formula  symmetry  system  functional  remark  result
(112̄0)-oriented FrCrSe₂ surface  R3̄m, No. 166  d_slab = 5.8 Å  GGA-PBEsol  -  largest single-site spin moment (m_max) 3.023 Bohr magnetons
(010)-oriented Au₆Ag₂Ge surface  Cmmm, No. 65  d_slab = 14.1 Å  GGA-PBEsol  -  γ_surf 1.07 J/m2
TiNbMo  P3m1  (11-20) surface, 6.7 Å film  GGA-PBEsol  -  work function Φ 4.63 eV
MgNi2In  P63/mmc  -  HSE  doubtful: it includes the strain energy of another functional's geometry  enthalpy of formation -0.19 eV/atom
BaPdP  P6̄m2, No. 187  neutral phosphorus vacancy, supercell size: 24 atoms  HSE  doubtful  average DOS within approximately ±0.4 eV of the Fermi level 0.268 states/eV per atom
NbTe₅  Cmcm, No. 63  -  HSE06+D3(BJ)  -  average DOS within approximately ±0.4 eV of the Fermi level 0.345 states/eV per atom
L21 TiMn₂Ge  -  -  BEEF-vdW  -  average DOS within approximately ±0.2 eV of the Fermi level 0.772 states/eV per atom; mean magnitude of the group velocity on the Fermi surface 2.161 10⁵ m/s; electron spin polarization in an energy window around EF -92.26 %; largest single-site spin moment (m_max) 1.196 Bohr magnetons
Pt₂NiCuAl₆  P3m1, No. 156  neutral aluminum vacancy (next to 3 Cu and 3 Pt), supercell size: 30 atoms, reference: pure elements  r²SCAN+SOC  -  defect formation energy 1.76 eV
FrLiMgTe2  I-4m2  -  PET-MAD-S 1.6 (machine-learned potential)  -  mean atomic volume 34.8 Å3/atom
Ge2STe  P21/m  (010) surface, 6.0 Å film  HISS  -  electron affinity 3.98 eV
(110)-oriented Mg₃BN₃ surface  P4/mmm, No. 123  d_slab = 6.5 Å  SCAN+rVV10  -  ionization potential (IP) 4.06 eV
TiIrCuAl  F4̄3m, No. 216  -  HSE  -  average DOS within approximately ±0.2 eV of the Fermi level 0.644 states/eV per atom; mean magnitude of the group velocity on the Fermi surface 3.655 10⁵ m/s
(010)-oriented Cu₃BiSe₄ surface  Pmn2₁, No. 31  d_slab = 13.7 Å  HSE  -  work function Φ 5.10 eV
Sm₂OS₂  P2₁/c, No. 14  -  GGA-PBEsol  -  magnetization M 2.00 Bohr magnetons per atom
ordered La₂AsTe₀.₅S₀.₅  Imma, No. 74  neutral lanthanum vacancy (next to 3 As, 1 S and 2 Te), supercell size: 32 atoms  AM05  -  average DOS within approximately ±0.4 eV of the Fermi level 0.340 states/eV per atom
Ba₂ThAg₂Se₅  C2/m, No. 12  -  MS1  -  directional harmonic mean hole mass ⟨1/mh*⟩⁻¹ 0.587 mₑ